First-principles data

HfRbF5 (Cmce); r2SCAN; density: 5.73 g/cm³; energy relative to competing phases: -25 meV/atom; crystal binding energy relative to isolated atoms: 5.51 eV/atom